First-principles data

crystal  symmetry  case  theory  result
Li3ClI2  Imm2  +1.5% biaxial strain in the (001) plane, other dimensions held  GGA-PBEsol  static dielectric constant κ 5.4
MoN  P63/mmc  -  r²SCAN  ρ_ph(300 K) in the ab plane 13.68 μΩ·cm; phonon contribution to the c-axis resistivity at 300 K 57.36 μΩ·cm; electron-phonon mass enhancement parameter λ 0.737; conduction-electron mean free path at 300 K 4.579 nm
ScPtPd2  P4/mmm  external pressure of 10 GPa  LDA  mean density of states in a window of roughly ±0.2 eV centred on E_F 0.751 states/eV per atom; avg. Fermi velocity v_F 3.608 10⁵ m/s
Mg2Au4Se3S5  P1  -  GGA-PBEsol  K_0 65 GPa
ZrNb3S8  P-3m1  -  rVV10  C33 53.85 GPa; C44 14.58 GPa; Poisson's ratio (Voigt–Reuss–Hill average) 0.230
Mo3Co3Al2  R32  external pressure of 8 GPa  EAM (force field)  lowest zone-center optical phonon frequency (negative if imaginary) 80.72 cm-1
LaAgCuIn3  P-6m2  -  HSE06  mean density of states in a window of roughly ±0.2 eV centred on E_F 0.291 states/eV per atom
Nb5In3  Cmmm  -  HISS  mean density of states in a window of roughly ±0.2 eV centred on E_F 0.430 states/eV per atom